Computed values

Within DFT (LDA), a (110)-oriented surface of γ-CuCl (11.5 Å thick layer) (remark: doubtful: it includes the strain energy of another functional's geometry) is found to have a surface formation energy of 0.2 J/m². A (11-20)-oriented surface of NiTeSe (space group No. 156) (7.4 Å thick layer) was studied in r2SCAN+rVV10 (remark: doubtful: it includes the strain energy of another functional's geometry), where its surface formation energy equals 0.9 J/m².